HSE run on SeO2 (P212121), (011) surface, ending in O over Se, O and O, from the bulk band edges finished: ionization potential (IP) = 8.1 eV
r²SCAN+rVV10 run on rock-salt BaSe (Fm-3m), (100) surface, ending in BaSe over BaSe finished: Δz of surface Ba (positive away from the slab center) = -0.06 angstrom, Δz of surface Se (positive away from the slab center) = -0.03 angstrom
r²SCAN run on Zr5MnSb3 (P-62m), (10-10) surface, ending in Sb over Sb and 2 Zr finished: Δz of surface Sb (positive away from the slab center) = 0.10 angstrom
r²SCAN with HSE06 band edges run on ilmenite-type MgGeO3 (R-3), lithium substituting for magnesium (Li_Mg), growth conditions giving the lowest defect formation energy (remark: further charges may be stable) finished: formation energy (charge +1, Fermi level at VBM) = 2.00 eV, formation energy (charge 0, Fermi level at VBM) = 1.76 eV, formation energy (charge -1, Fermi level at VBM) = 3.27 eV
r²SCAN with HSE06 band edges run on lanthanum beryllium aluminum sulfide (La3BeAlS7) (P6_3), magnesium substituting for lanthanum (Mg_La) finished: (0/+) CTL above the VBM = 0.65 eV, donor ionization energy (0/+) = 2.36 eV, acceptor ionization energy (-/0) = 0.65 eV, (-/0) CTL below the CBM = 2.36 eV
r²SCAN run on RuSbAs (Pmn2_1), (011)-oriented surface, top layer a half layer of Sb, then As finished: work function φ = 4.8 eV
r²SCAN with HSE06 band edges run on B2CS (I-42d), boron vacancy defect (Vac_B) finished: zero-phonon line energy E_ZPL for capture of an electron by the defect with charge 0 = 1.56 eV, dFC (electron capture, initial charge state 0) = 0.12 eV, Eem (radiative e⁻ capture, initial charge 0) = 1.44 eV, PL FWHM (300 K, electron capture, initial charge 0) = 0.19 eV
r²SCAN+rVV10 run on Pu3IBr7 (Cm) finished: saturation magnetisation μ_0M_s = 0.45 T, spin polarisation P(EF) = 100 %